{"compound": "inverse spinel NiFe2O4", "space_group": "Imma, no. 74", "method": "r²SCAN+D3", "remark": "D3 may have made this false", "net magnetization [μ_B/atom]": 0.29, "experimental value": "NiFe2O4 (spinel, Fd-3m): saturation moment per atom = 0.329 μB (low temperature)"}
{"compound": "alpha-Fe2O3", "method": "revTPSS", "remark": "in its own antiferromagnetic order", "net magnetization [μ_B/atom]": 0.00, "experimental value": "saturation moment per atom = 0.002 μB (α (hematite), in a saturating field, along perpendicular to [111], weak ferromagnetic moment of canted antiferromagnet)"}
{"compound": "Mn3Si", "space_group": "Fm-3m", "method": "OFR2", "net magnetization [μ_B/atom]": 0.25}
{"compound": "full-Heusler Pd2HfGa", "method": "revPBE+D3", "net magnetization [μ_B/atom]": 0.00}